Computed values

gas-phase reaction InMe2(OiPr) → InMe2(OH) + propene; transition-state theory on PBE0-D3(BJ) (remark: not checked against measurements); lg(k∞/s⁻¹) at T = 200 °C -13.5; lg(k∞/s⁻¹) at T = 300 °C -8.7; lg(k∞/s⁻¹) at T = 400 °C -5.3
the gas-phase reaction SiEtF3 → SiHF3 + C2H4; transition-state theory on CCSD(T)//PBE0-D3(BJ) (remark: not checked against measurements); lg(k∞/s⁻¹) at T = 200 °C -28.0; lg(k∞/s⁻¹) at T = 300 °C -20.9; lg(k∞/s⁻¹) at T = 400 °C -15.9
gas-phase reaction BCl2(OiPr) → BCl2(OH) + propene; transition-state theory on r²SCAN-D4//PBE0-D3(BJ) (remark: not checked against measurements); lg(k∞/s⁻¹) at T = 200 °C -9.2; lg(k∞/s⁻¹) at T = 300 °C -5.1; lg(k∞/s⁻¹) at T = 400 °C -2.3
gas-phase reaction S(NEtMe)2 → S(NHMe)(NEtMe) + C2H4; transition-state theory on ωB97M-V//PBE0-D3(BJ) (remark: not checked against measurements); lg(k∞/s⁻¹) at T = 200 °C -18.7; lg(k∞/s⁻¹) at T = 300 °C -13.1; lg(k∞/s⁻¹) at T = 400 °C -9.1
gas-phase reaction SnMe3(OtBu) → SnMe3(OH) + Me2C=CH2; transition-state theory on r²SCAN-D4//PBE0-D3(BJ) (remark: not checked against measurements); lg(k∞/s⁻¹) at T = 200 °C -11.5; lg(k∞/s⁻¹) at T = 300 °C -7.1; lg(k∞/s⁻¹) at T = 400 °C -4.0
gas-phase reaction ZnMe(NMe2) → ZnHMe + MeN=CH2; transition-state theory on CCSD(T)//PBE0-D3(BJ) (remark: not checked against measurements); lg(k∞/s⁻¹) at T = 200 °C -6.0; lg(k∞/s⁻¹) at T = 300 °C -2.5; lg(k∞/s⁻¹) at T = 400 °C -0.1
the gas-phase reaction Si(NMe2)3(O2CH) → SiH(NMe2)3 + CO2; transition-state theory on r²SCAN-D4//PBE0-D3(BJ) (remark: not checked against measurements); lg(k∞/s⁻¹) at T = 200 °C -10.0; lg(k∞/s⁻¹) at T = 300 °C -6.0; lg(k∞/s⁻¹) at T = 400 °C -3.2
the gas-phase reaction ZrCl3(O2CH) → ZrHCl3 + CO2; transition-state theory on CCSD(T)//PBE0-D3(BJ) (remark: not checked against measurements; the saddle lies below the separated products); lg(k∞/s⁻¹) at T = 200 °C -6.7; lg(k∞/s⁻¹) at T = 300 °C -3.2; lg(k∞/s⁻¹) at T = 400 °C -0.8
gas-phase reaction Si(nBu)(OMe)3 → SiH(OMe)3 + C4H8, C4H8: 1-butene; transition-state theory on CCSD(T)//PBE0-D3(BJ) (remark: not checked against measurements); lg(k∞/s⁻¹) at T = 200 °C -24.2; lg(k∞/s⁻¹) at T = 300 °C -17.7; lg(k∞/s⁻¹) at T = 400 °C -13.2
the gas-phase reaction InCl2(NiPr2) → InCl2(NHiPr) + propene; transition-state theory on CCSD(T)//PBE0-D3(BJ) (remark: not checked against measurements); lg(k∞/s⁻¹) at T = 200 °C -16.2; lg(k∞/s⁻¹) at T = 300 °C -11.0; lg(k∞/s⁻¹) at T = 400 °C -7.4
gas-phase reaction SnH3(tBu) → SnH4 + Me2C=CH2; transition-state theory on CCSD(T)//PBE0-D3(BJ) (remark: not checked against measurements); lg(k∞/s⁻¹) at T = 200 °C -24.9; lg(k∞/s⁻¹) at T = 300 °C -18.2; lg(k∞/s⁻¹) at T = 400 °C -13.4
the gas-phase reaction Ga(NHtBu)3 → Ga(NH2)(NHtBu)2 + Me2C=CH2; transition-state theory on CCSD(T)//PBE0-D3(BJ) (remark: not checked against measurements); lg(k∞/s⁻¹) at T = 200 °C -17.4; lg(k∞/s⁻¹) at T = 300 °C -12.1; lg(k∞/s⁻¹) at T = 400 °C -8.3
gas-phase reaction SnH3(OEt) → SnH4 + MeCHO; transition-state theory on r²SCAN-D4//PBE0-D3(BJ) (remark: not checked against measurements); lg(k∞/s⁻¹) at T = 200 °C -8.8; lg(k∞/s⁻¹) at T = 300 °C -4.9; lg(k∞/s⁻¹) at T = 400 °C -2.2
the gas-phase reaction Ga(NMe2) → GaH + MeN=CH2; transition-state theory on ωB97M-V//PBE0-D3(BJ) (remark: not checked against measurements; the saddle lies below the separated products); lg(k∞/s⁻¹) at T = 200 °C -2.9; lg(k∞/s⁻¹) at T = 300 °C 0.0; lg(k∞/s⁻¹) at T = 400 °C 2.1
gas-phase reaction Zr(NHiPr)(NMe2)3 → ZrH(NMe2)3 + HN=CMe2; transition-state theory on ωB97M-V//PBE0-D3(BJ) (remark: not checked against measurements; the saddle lies below the separated products); lg(k∞/s⁻¹) at T = 200 °C -2.9; lg(k∞/s⁻¹) at T = 300 °C -0.1; lg(k∞/s⁻¹) at T = 400 °C 1.8
gas-phase reaction AlH2(OtBu) → AlH + tBuOH; transition-state theory on ωB97M(2)//PBE0-D3(BJ) (remark: not checked against measurements); lg(k∞/s⁻¹) at T = 200 °C -19.4; lg(k∞/s⁻¹) at T = 300 °C -13.6; lg(k∞/s⁻¹) at T = 400 °C -9.6
gas-phase reaction Hf(NHEt)(NMe2)3 → HfH(NMe2)3 + HN=CHMe; transition-state theory on ωB97M-V//PBE0-D3(BJ) (remark: not checked against measurements; the saddle lies below the separated products); lg(k∞/s⁻¹) at T = 200 °C -5.1; lg(k∞/s⁻¹) at T = 300 °C -1.9; lg(k∞/s⁻¹) at T = 400 °C 0.3
gas-phase reaction Cu(OMe) → CuH + HCHO; transition-state theory on r²SCAN-D4//PBE0-D3(BJ) (remark: not checked against measurements); lg(k∞/s⁻¹) at T = 200 °C 1.2; lg(k∞/s⁻¹) at T = 300 °C 3.3; lg(k∞/s⁻¹) at T = 400 °C 4.7
gas-phase reaction PH2(SMe) → PH + MeSH; transition-state theory on CCSD(T)//PBE0-D3(BJ) (remark: not checked against measurements; the products need a change of spin); lg(k∞/s⁻¹) at T = 200 °C -11.2; lg(k∞/s⁻¹) at T = 300 °C -6.9; lg(k∞/s⁻¹) at T = 400 °C -3.8
gas-phase reaction Si(NMe2)3(NEtMe) → Si(NHMe)(NMe2)3 + C2H4; transition-state theory on r²SCAN-D4//PBE0-D3(BJ) (remark: not checked against measurements); lg(k∞/s⁻¹) at T = 200 °C -17.6; lg(k∞/s⁻¹) at T = 300 °C -12.2; lg(k∞/s⁻¹) at T = 400 °C -8.4
the gas-phase reaction Cu(NEtMe) → Cu(NHMe) + C2H4; transition-state theory on ωB97M-V//PBE0-D3(BJ) (remark: not checked against measurements; the program warned about an electronic state); lg(k∞/s⁻¹) at T = 200 °C -13.0; lg(k∞/s⁻¹) at T = 300 °C -8.4; lg(k∞/s⁻¹) at T = 400 °C -5.2
gas-phase reaction SiH3(NEtMe) → SiH4 + MeN=CHMe; transition-state theory on ωB97M(2)//PBE0-D3(BJ) (remark: not checked against measurements); lg(k∞/s⁻¹) at T = 200 °C -21.0; lg(k∞/s⁻¹) at T = 300 °C -15.0; lg(k∞/s⁻¹) at T = 400 °C -10.7
the gas-phase reaction Ga(OtBu) → Ga(OH) + Me2C=CH2; transition-state theory on ωB97M-V//PBE0-D3(BJ) (remark: not checked against measurements); lg(k∞/s⁻¹) at T = 200 °C -15.1; lg(k∞/s⁻¹) at T = 300 °C -10.1; lg(k∞/s⁻¹) at T = 400 °C -6.6
gas-phase reaction Si(nPr)Cl3 → SiHCl3 + propene; transition-state theory on ωB97M(2)//PBE0-D3(BJ) (remark: not checked against measurements); lg(k∞/s⁻¹) at T = 200 °C -23.1; lg(k∞/s⁻¹) at T = 300 °C -16.7; lg(k∞/s⁻¹) at T = 400 °C -12.2
gas-phase reaction La(OtBu)3 → La(OH)(OtBu)2 + Me2C=CH2; transition-state theory on ωB97M-V//PBE0-D3(BJ) (remark: not checked against measurements); lg(k∞/s⁻¹) at T = 200 °C -16.6; lg(k∞/s⁻¹) at T = 300 °C -11.3; lg(k∞/s⁻¹) at T = 400 °C -7.6
gas-phase reaction Sn(iPr)(NMe2)3 → SnH(iPr)(NMe2)2 + MeN=CH2; transition-state theory on PBE0-D3(BJ) (remark: not checked against measurements); lg(k∞/s⁻¹) at T = 200 °C -12.5; lg(k∞/s⁻¹) at T = 300 °C -7.9; lg(k∞/s⁻¹) at T = 400 °C -4.7
gas-phase reaction GaMe2(nBu) → GaHMe2 + C4H8, C4H8: 1-butene; transition-state theory on ωB97M-V//PBE0-D3(BJ) (remark: not checked against measurements); lg(k∞/s⁻¹) at T = 200 °C -2.6; lg(k∞/s⁻¹) at T = 300 °C 0.2; lg(k∞/s⁻¹) at T = 400 °C 2.1
the gas-phase reaction PH2I → PH + HI; transition-state theory on ωB97M(2)//PBE0-D3(BJ) (remark: not checked against measurements; the products need a change of spin); lg(k∞/s⁻¹) at T = 200 °C -16.1; lg(k∞/s⁻¹) at T = 300 °C -10.6; lg(k∞/s⁻¹) at T = 400 °C -6.7
gas-phase reaction SbH2(OH) → SbH + H2O; transition-state theory on r²SCAN-D4//PBE0-D3(BJ) (remark: not checked against measurements; the products need a change of spin); lg(k∞/s⁻¹) at T = 200 °C -7.8; lg(k∞/s⁻¹) at T = 300 °C -4.1; lg(k∞/s⁻¹) at T = 400 °C -1.5
gas-phase reaction SbH2F → SbH + HF; transition-state theory on r²SCAN-D4//PBE0-D3(BJ) (remark: not checked against measurements; the products need a change of spin); lg(k∞/s⁻¹) at T = 200 °C -10.4; lg(k∞/s⁻¹) at T = 300 °C -6.2; lg(k∞/s⁻¹) at T = 400 °C -3.2
gas-phase reaction Zr(vinyl)(NMe2)3 → ZrH(NMe2)3 + C2H2; transition-state theory on CCSD(T)//PBE0-D3(BJ) (remark: not checked against measurements); lg(k∞/s⁻¹) at T = 200 °C -7.8; lg(k∞/s⁻¹) at T = 300 °C -4.1; lg(k∞/s⁻¹) at T = 400 °C -1.5
gas-phase reaction TeHCl → Te + HCl; transition-state theory on ωB97M-V//PBE0-D3(BJ) (remark: not checked against measurements; spin-contaminated; the products need a change of spin); lg(k∞/s⁻¹) at T = 200 °C -5.0; lg(k∞/s⁻¹) at T = 300 °C -1.8; lg(k∞/s⁻¹) at T = 400 °C 0.4